First-principles data

Task: estimate the r2SCAN meta-GGA result for Sr2Ag2Al intermetallic in C2/m.
Answer: Im ε_inter at ħω = 0.5 eV 81, Im ε_inter at ħω = 0.75 eV 48, Im ε_inter at ħω = 1 eV 31, Im ε_inter at ħω = 1.25 eV 25, Im ε_inter at ħω = 1.5 eV 20 and Im ε_inter at ħω = 2 eV 11

Task: estimate the r2SCAN meta-GGA result for Ca2NiP2 (calcium nickel phosphide) in C2/m.
Answer: Im ε_inter at ħω = 0.5 eV 6.8, Im ε_inter at ħω = 0.75 eV 11, Im ε_inter at ħω = 1 eV 9.6, Im ε_inter at ħω = 1.25 eV 7.7, Im ε_inter at ħω = 1.5 eV 12 and Im ε_inter at ħω = 2 eV 10

Q: What does r2SCAN meta-GGA give for LaNiRhGaSb in P4/nmm?
A: The Im ε_inter at ħω = 0.5 eV is 63, the Im ε_inter at ħω = 0.75 eV is 33, the Im ε_inter at ħω = 1 eV is 29, the Im ε_inter at ħω = 1.25 eV is 23, the Im ε_inter at ħω = 1.5 eV is 19 and the Im ε_inter at ħω = 2 eV is 15.

Task: estimate the r2SCAN meta-GGA result for Ba4Pt2Au5 intermetallic in P2/m.
Answer: Im ε_inter at ħω = 0.5 eV 30, Im ε_inter at ħω = 0.75 eV 15, Im ε_inter at ħω = 1 eV 15, Im ε_inter at ħω = 1.25 eV 17, Im ε_inter at ħω = 1.5 eV 17 and Im ε_inter at ħω = 2 eV 10